Relaxed structures from a DFT study of Zn2SnO4 (P4122) with Ta on 25% of the Sn sites (3.1×10²¹ cm⁻³); periodic array of neutral dopants, at the undoped r2SCAN lattice

They can include metastable forms, forms that only their symmetry keeps from distorting, and reference structures, such as a clean host or a free molecule. Many lattices were held, and may come from another functional.

A doped cell (16 O, 3 Sn, 1 Ta and 8 Zn atoms), relaxed in r2SCAN on the undoped crystal's lattice:
28
Lattice="6.133 0 0 0 6.133 0 0 0 8.6148" pbc="T T T"
O 4.506 0.066 0.006
Ta 3.066 1.345 0
Zn 0 1.419 0
O 4.5 2.894 0.067
Zn 1.577 4.513 1.105
O 6.054 1.546 2.039
O 3.146 1.599 1.987
Sn 4.698 3.079 2.148
O 3.233 4.598 2.22
O 6.088 4.573 2.183
Zn 4.781 6.129 2.198
Zn 1.522 1.563 3.226
O 4.562 3.203 4.229
Zn 0 4.733 4.307
Sn 3.066 4.718 4.307
O 4.583 6.092 4.257
O 1.571 3.203 4.386
O 1.55 6.092 4.358
Zn 4.611 1.563 5.388
O 0.045 4.573 6.431
O 2.9 4.598 6.395
Zn 1.352 6.129 6.417
Sn 1.435 3.079 6.467
O 0.079 1.546 6.575
O 2.987 1.599 6.628
Zn 4.556 4.513 7.509
O 1.633 2.894 8.548
O 1.627 0.066 8.609
